Calculated properties

compound  symmetry  system  theory  remark  result  measured
monoclinic Ca4Si2Se7S  Pm, no. 6  +0.8% biaxial strain parallel to (100)  DFT (r2SCAN)  without LO-TO splitting  highest optical phonon frequency at Γ 480 cm-1  -
rhombohedral InB4NAs4  R3m, no. 160  -2.4% biaxial strain parallel to (10-10)  hybrid DFT (HSE06)  -  mean atomic volume 13.5 Å³/atom  -
Ge3S5Se  Cm  -  optB88-vdW  doubtful: it includes the strain energy of another functional's geometry  enthalpy of formation -0.30 eV/atom  -
BaSrNb2O6  Fm-3m  -  DFT (r2SCAN)  -  density of electronic states g(E) within roughly 0.2 eV on either side of the Fermi level 0.246 states/eV per atom  -
C  Fd-3m  -2.4% biaxial strain in the (110) plane  SCC-DFTB (tight binding)  -  theoretical E_gap 6.82 eV  unstrained C (diamond, Fd-3m): band gap 5.48 eV (0 K)
monoclinic C2F6S  P2_1/m, no. 11  at 2 GPa  DFT-LDA  -  theoretical E_gap 4.38 eV  -
tetragonal SnBiO2I  I4mm, no. 107  -  DD-r²SCANH  -  theoretical E_gap 2.51 eV  -
monoclinic Ca2Ti2SnSiO10  C2, no. 5  -  DFT (r2SCAN)  doubtful  hole effective mass mh* harmonically averaged over directions 1.893 m_0  -
rhombohedral B2PN  R3m, no. 160  -  AM05  without LO-TO splitting  highest optical phonon frequency at Γ 1022 cm-1  -
MgCu3In2  P-3m1  -  DFT (r2SCAN)  -  mean atomic volume 16.1 Å³/atom  -
orthorhombic yttrium orthoaluminate  Imma, no. 74  -1% strain applied along the [100] axis  DFT (r2SCAN)  -  distance from Y to its farthest first-shell neighbor 2.338 angstrom; average transverse strain 0.208 %  -
orthorhombic Hf2CrN3  Immm, no. 71  -  r²SCAN-L  -  net spin moment 0.41 μ_B/atom  -